DFT results

PET-OMat-S (machine-learned potential) gives AlNiRuTa (space group P4mm) a volume of 14.2 Å^3/atom. r2SCAN+SOC predicts that GeSi9C2 (space group P1) has a DOS near E_F (about ±0.4 eV) of 0.088 states/eV per atom. GGA-PBEsol gives the Zr_Ge× defect (site 2 of 2) in Ge₂HfO₈Zr (space group I-4m2) (36-atom cell, from the pure elements) (remark: doubtful) a ΔE_f of -2.79 eV. HSE06@PBE predicts that a 2D sheet of PtS₂Se₂Sn (space group Pm) (1 layer) (remark: doubtful) has a valence band maximum below the vacuum level of 5.92 eV. rVV10 gives S substituting for Br (site 1 of 2) in Ru2Cl3Br3 (space group Amm2) (16.7% S) (remark: doubtful: the average over energy may be far from the value at the Fermi level itself, and can even change the other way) a DOS near E_F (about ±0.4 eV) of 0.662 states/eV per atom. PET-MAD-S 1.6 (machine-learned potential) predicts that GeSi₅Ta₃ (space group C2) (remark: without LO-TO splitting) has an ω_max(Γ) of 391 cm-1. r²SCAN gives MoSi₆W₂ (space group C222) a cell parameter a of 4.583 angstrom, a lattice constant b of 7.943 angstrom and a unit cell dimension c of 6.599 angstrom. AM05 predicts that a neutral Sn vacancy in SnGeO4 (space group Cmmm) (24-atom cell, from the pure elements) (remark: doubtful: it includes the strain energy of another functional's geometry) has a ΔE_f of 10.14 eV.